Task: estimate the HSE06 result for Rb2ScInI2Br4 in P-1.
Answer: computed E_g 3.06 eV

Task: estimate the PBEsol result for Rb3LuBr6 in R-3.
Answer: formation energy from the elements -1.94 eV per atom

Task: estimate the PBEsol result for CaMg2P2 in P-3m1 (-1.2% [0001] uniaxial strain).
Answer: volume 21.0 Å³/atom

Q: What does HSE06 give for cubic double perovskite Sr2AlNbO6?
A: The formation energy from the elements is -3.15 eV per atom.

Task: estimate the SOGGA result for Pb2Sb2O7 in C2/m.
Answer: lowest zone-center optical phonon frequency (negative if imaginary) 52.33 cm-1, average high-frequency dielectric constant 5.209 and n_avg (long-wavelength limit, mean over directions) 2.282

Q: What does PET-MAD-S 1.6 (machine-learned potential) give for Ba2SrIn2As2P2 in Cm?
A: The compression modulus is 40 GPa.

Task: estimate the r2SCAN result for Rb2CaCl2I2 in I4/mmm (at a pressure of 4.5 GPa).
Answer: volumetric change -15.84 %

Q: What does MS2 give for NaAlS2 in C2/c?
A: The electron band mass is 0.32 m₀.

Q: What does r2SCAN give for CaPd2PGe in I4mm?
A: The computed E_g is 0.00 eV.

Q: What does MACE-MPA-0 (machine-learned potential) give for FeAgO4 in I-4?
A: The elastic constant C44 is 14.70 GPa, the Poisson's ratio (Voigt–Reuss–Hill average) is 0.240, the isotropic aggregate V_P is 3.505 km/s, the aggregate shear-wave velocity V_S is 2.049 km/s and the θ_D from elastic constants is 268.6 K.

Task: estimate the HSE06 result for GaAsSSe3 in P1 (using the InAsSSe3 cell parameters).
Answer: computed E_g 2.33 eV

Q: What does N12 give for CuNiO2 in C2/m (under biaxial strain of -1% in the (001) plane)?
A: The net magnetization is 0.25 Bohr magnetons per atom.

Q: What does LDA give for MgS in P63/mmc (on the lattice of MgSe)?
A: The computed minimum direct band gap is 2.564 eV.

Task: estimate the HISS result for KLi2F3 in Immm (ε_biax = +1.6% in the (010) plane, all other strains zero).
Answer: computed minimum direct band gap 10.45 eV, strain-induced change in total energy 2.062 meV/atom and average in-plane normal stress (+ tensile, − compressive) 1.722 GPa

Task: estimate the DSH result for scheelite-type BaWO4 in I41/a (under biaxial strain of -3% in the (001) plane).
Answer: computed minimum direct band gap 8.224 eV

Q: What does r2SCAN give for MgZnO2 in P3m1 (2 + 2 superlattice)?
A: The density ρ is 4.271 g/cm^3, the average nearest-neighbor distance ⟨d_NN⟩ is 1.971 Å, the lattice parameter a is 3.259 Å, the unit-cell parameter c is 10.29 Å, the average distance between Zn and its 4 nearest neighbours is 1.981 Å and the average distance between Mg and its 4 nearest neighbours is 1.968 Å.